First-principles data

GaRhHf (30-32) (space group P-62m) was studied in r2SCAN meta-GGA, where its surface energy σ equals 1.83 J/m2.